Calculated properties

rev-vdW-DF2 predicts that a stack of α-In2Se3 (fourfold side down), α-In2Se3 (fourfold side down) and α-In2Se3 (fourfold side up) (bottom to top) in AbBcA CbBaC AcBbA stacking (sites lettered from the bottom, anions in capitals) (remark: not checked against measurements; rough, as the gap is nearly or fully closed; sensitive to the choice of valence shells) has a per-interface interlayer cohesive energy of 16.80 meV/Å².

r²SCAN+rVV10 gives the SnSSe/ZrSe2 heterobilayer (SnSSe on top, ordered S-Sn-Se from the bottom) under interlayer sliding from AbC AbC to AbC BcA stacking (sites lettered from the bottom, anions in capitals, strained to a common lattice) (remark: not checked against measurements) an interlayer binding energy in AbC AbC stacking of 16.97 meV/Å², a sliding energy barrier from AbC AbC stacking of 26.60 meV per unit cell, a ΔEb/A for sliding out of AbC AbC stacking of 2.170 meV/Å², an Eb for sliding from AbC BcA stacking of 8.21 meV per unit cell and a maximum interlayer shear stress for sliding out of AbC AbC stacking of 440 MPa.

r²SCAN+rVV10 gives a bilayer of MoSiGeN4 (N-Si-N-Mo-N-Ge-N from the bottom) on WSi2N4 sliding from AbBcBbA BaAcAaB to AbBcBbA CbBaBbC stacking (sites lettered from the bottom, anions in capitals, strained to a common lattice) (remark: not checked against measurements) an interlayer binding energy (in AbBcBbA BaAcAaB stacking) of 29.87 meV/Å², a sliding barrier (out of AbBcBbA BaAcAaB stacking) of 45.02 meV per unit cell, a sliding barrier per area (out of AbBcBbA BaAcAaB stacking) of 6.108 meV/Å², a sliding barrier (out of AbBcBbA CbBaBbC stacking) of 0.60 meV per unit cell and a peak interlayer shear stress (out of AbBcBbA BaAcAaB stacking) of 1276 MPa.

rev-vdW-DF2 gives 3L GaSe (AbbA/CaaC/AbbA) (sites lettered from the bottom, anions in capitals) (remark: not checked against measurements; sensitive to the choice of valence shells) a per-interface interlayer cohesive energy of 15.62 meV/Å².

rev-vdW-DF2 predicts that a bilayer of MoSiGeN4 (N-Ge-N-Mo-N-Si-N from the bottom) on MoSi2N4 sliding from AbBcBbA BaAcAaB to AbBcBbA CbBaBbC stacking (sites lettered from the bottom, anions in capitals, strained to a common lattice) (remark: not checked against measurements; this method probably binds layers somewhat too strongly) has an interlayer binding energy (in AbBcBbA BaAcAaB stacking) of 24.00 meV/Å², a sliding barrier (out of AbBcBbA BaAcAaB stacking) of 35.33 meV per unit cell, a sliding barrier per area (out of AbBcBbA BaAcAaB stacking) of 4.759 meV/Å² and a sliding barrier (out of AbBcBbA CbBaBbC stacking) of 0.92 meV per unit cell.

optB86b-vdW predicts that the ZrS2/Al2Se3 heterobilayer with polar α-In2Se3-type Al2Se3 (1×1 on 1×1 cells, the polar layer strained to fit, the polar layer's dipole away from ZrS2, which lies on its sixfold side) (remark: not checked against measurements; sensitive to the choice of valence shells) has an interlayer binding energy of 21.85 meV/Å² and a distance from the top atomic plane of the lower layer to the bottom atomic plane of the upper layer of 3.040 Å.

optB86b-vdW predicts that a 5-layer stack of MoS2 in AbA CaC BcB CbC BcB stacking (sites lettered from the bottom, anions in capitals) (remark: not checked against measurements; this method probably binds layers somewhat too strongly) has a per-interface interlayer cohesive energy of 25.28 meV/Å².

optB86b-vdW predicts that a 5-layer stack of BN in Ab Bc Ab Bc Cb stacking (sites lettered from the bottom, anions in capitals) (remark: not checked against measurements; this method probably binds layers somewhat too strongly) has a per-interface interlayer cohesive energy of 25.49 meV/Å².

optB86b-vdW predicts that a bilayer of GaSe-type GaInS2 (S-Ga-In-S from the bottom) on SnSe2 sliding from AbC AccA to AbC BaaB stacking (sites lettered from the bottom, anions in capitals, strained to a common lattice) (remark: not checked against measurements; sensitive to the choice of valence shells) has an interlayer binding energy (in AbC AccA stacking) of 18.99 meV/Å², a sliding barrier per unit cell out of AbC AccA stacking of 14.98 meV per unit cell, an area-normalized sliding barrier for sliding away from AbC AccA stacking of 1.214 meV/Å², a ΔEs per unit cell, starting from AbC BaaB stacking of 14.81 meV per unit cell and a max. interlayer shear stress leaving AbC AccA stacking of 263 MPa.

optB86b-vdW predicts that a stack of α-In2Se3-type In2S3 (fourfold side down), α-In2Se3-type In2S3 (fourfold side down) and α-In2Se3-type In2S3 (fourfold side up) (bottom to top) in AbBcA BcCaB CbAaC stacking (sites lettered from the bottom, anions in capitals) (remark: not checked against measurements; rough, as the gap is nearly or fully closed; this method probably binds layers somewhat too strongly) has a per-interface interlayer cohesive energy of 19.86 meV/Å².

r²SCAN+rVV10 predicts that monolayer WSe2 on a polar monolayer of CuBiP2Se6 (2×2 on 1×1 cells, the polar layer strained to fit, the polar layer's dipole towards WSe2, which lies on its side with the Cu) (remark: not checked against measurements) has an interlayer binding energy of 17.19 meV/Å², a distance from the top atomic plane of the lower layer to the bottom atomic plane of the upper layer of 3.400 Å, a change in electrostatic potential from the vacuum below to the vacuum above of 0.301 V and an areal density of electrons transferred from the polar layer to WSe2 of -0.36 ×10¹² cm⁻².

optB86b-vdW predicts that a bilayer of GaSe-type Ga2SSe (Se-Ga-Ga-S from the bottom) on HfS2 sliding from AbC AccA to AbC BaaB stacking (sites lettered from the bottom, anions in capitals, strained to a common lattice) (remark: not checked against measurements; sensitive to the choice of valence shells) has an interlayer binding energy (in AbC AccA stacking) of 20.56 meV/Å², a sliding barrier per unit cell out of AbC AccA stacking of 20.06 meV per unit cell, an area-normalized sliding barrier for sliding away from AbC AccA stacking of 1.740 meV/Å², a ΔEs per unit cell, starting from AbC BaaB stacking of 5.51 meV per unit cell and a max. interlayer shear stress leaving AbC AccA stacking of 350 MPa.

optB86b-vdW predicts that a bilayer of GaSe-type GaInS2 (S-Ga-In-S from the bottom) on ZrS2 sliding from AbC AccA to AbC BaaB stacking (sites lettered from the bottom, anions in capitals, strained to a common lattice) (remark: not checked against measurements; this method probably binds layers somewhat too strongly) has an interlayer binding energy (in AbC AccA stacking) of 20.16 meV/Å², a sliding barrier per unit cell out of AbC AccA stacking of 19.44 meV per unit cell, an area-normalized sliding barrier for sliding away from AbC AccA stacking of 1.650 meV/Å² and a ΔEs per unit cell, starting from AbC BaaB stacking of 8.47 meV per unit cell.

optB86b-vdW predicts that a bilayer of GaSe-type Ga2SeTe (Te-Ga-Ga-Se from the bottom) on SnSe2 sliding from AbC AbbA to AbC BccB stacking (sites lettered from the bottom, anions in capitals, strained to a common lattice) (remark: not checked against measurements; rough, as the gap is nearly or fully closed; sensitive to the choice of valence shells) has an interlayer binding energy (in AbC AbbA stacking) of 20.96 meV/Å², a ΔEs per unit cell, starting from AbC AbbA stacking of 24.81 meV per unit cell, a sliding barrier normalized by interface area, starting from AbC AbbA stacking of 1.900 meV/Å², a sliding energy barrier per cell from AbC BccB stacking of 16.89 meV per unit cell and a peak interlayer shear stress (out of AbC AbbA stacking) of 403 MPa.

DFT-LDA predicts that the ZrSSe/ZrSe2 heterobilayer (ZrSSe on top, ordered S-Zr-Se from the bottom) under interlayer sliding from AbC AbC to AbC BcA stacking (sites lettered from the bottom, anions in capitals, strained to a common lattice) (remark: not checked against measurements; rough, as the gap is nearly or fully closed; the LDA lacks long-range dispersion) has an interlayer binding energy in AbC AbC stacking of 13.60 meV/Å².

rev-vdW-DF2 gives the ZrSSe/ZrS2 heterobilayer (ZrSSe on top, ordered S-Zr-Se from the bottom) under interlayer sliding from AbC AbC to AbC BcA stacking (sites lettered from the bottom, anions in capitals, strained to a common lattice) (remark: not checked against measurements; sensitive to the choice of valence shells) an interlayer binding energy in AbC AbC stacking of 19.19 meV/Å², a sliding energy barrier from AbC AbC stacking of 31.39 meV per unit cell, a ΔEb/A for sliding out of AbC AbC stacking of 2.669 meV/Å², an Eb for sliding from AbC BcA stacking of 2.30 meV per unit cell and a maximum interlayer shear stress for sliding out of AbC AbC stacking of 474 MPa.